Calculated properties

[SCAN] TaRh (P2_1/m) (remark: doubtful: it includes the strain energy of another functional's geometry): energy relative to the Pmma phase = -12.91 meV atom⁻¹